First-principles data

Task: estimate the DFT-r2SCAN result for the (010) surface of CdAs [Pbca] (7.8 Å film) (remark: doubtful: it includes the strain energy of another functional's geometry).
Answer: surface formation energy 0.57 J/m^2

Q: What does DFT (LDA) give for a neutral As-on-Ga antisite in GaAlAsSb [R3m] (under +0.8% of biaxial strain in the (0001) plane (on the ordered crystal's own axes), 28-atom cell, from the pure elements) (remark: doubtful: it includes the strain energy of another functional's geometry)?
A: The formation energy E_f is 1.27 eV.

Task: estimate the DFT-PBE result for the (112̄0) facet of Bi₂Mg₂Sr [#164] (9.6 Å film).
Answer: valence band maximum below the vacuum level 4.00 eV

Q: What does DFT-r2SCAN give for ZrCdN₂ [#166]?
A: The calculated maximum bandgap in the neighbourhood of the Fermi energy is 2.096 eV and the calculated electronic gap between occupied and empty levels is 2.096 eV.

Task: estimate the DFT (LDA) result for Oᵢ⁰ in MoNbS₄ [#187] (24-atom cell).
Answer: N(E) within ~0.4 eV of EF 0.221 states/eV per atom

Q: What does DFT-PBE give for Nb_Ti in TiHf₃N₂ [#9] (1 in 6)?
A: The N(E) within ~0.4 eV of EF is 0.464 states/eV per atom.

Task: estimate the DFT-PBE result for Hfᵢ⁰ in HfZrO₄ [#115] (24-atom cell).
Answer: calculated maximum bandgap in the neighbourhood of the Fermi energy 2.122 eV and calculated electronic gap between occupied and empty levels 0.850 eV

Q: What does DFT-PBE give for Cuᵢ⁰ in hexagonal lanthanum(III) oxide (30-atom cell, La-rich) (remark: doubtful: it includes the strain energy of another functional's geometry)?
A: The formation energy E_f is 4.64 eV.

Task: estimate the DFT-PBE result for In substituting for Si (next to 1 Co and 3 Ni) in Co2NiSi6 [P-3m1] (16.7% In).
Answer: N(E) within ~0.4 eV of EF 0.325 states/eV per atom

Task: estimate the MACE-MPA-0+D3(BJ) (machine-learned potential) result for a two-dimensional structure of VAsO₅ (vanadyl arsenate) [#31] (2 layers).
Answer: cleavage energy 0.33 J/m^2

Task: estimate the DFT (LDA) result for a two-dimensional structure of 1T-titanium diselenide [#164] (3 layers).
Answer: work function Φ 5.64 eV

Q: What does DFT-PBE give for V_Na⁰ in NaH (sodium hydride) [#139] (under +1% of biaxial strain in the (001) plane, 32-atom cell)?
A: The M_tot per cell is 0.999 Bohr magnetons and the largest single-site spin moment (m_max) is 0.037 Bohr magnetons.

Task: estimate the DFT-PBE result for the (110) facet of AlInSc₃N₅ [#107] (6.7 Å film) (remark: doubtful: it includes the strain energy of another functional's geometry).
Answer: surface formation energy 0.95 J/m^2

Q: What does PET-MAD-S 1.6+D3(BJ) (machine-learned potential) give for MoW₂S₆ [#8]?
A: The mean atomic volume is 17.8 Å³/atom.

Q: What does PBE+U give for the (010) facet of VTaO₅ [#11] (5.6 Å film)?
A: The calculated band gap Eg is 2.25 eV.

Task: estimate the HSE06@PBE result for the (110) surface of RbKCl2 [P4/mmm] (9.8 Å film).
Answer: calculated band gap Eg 5.98 eV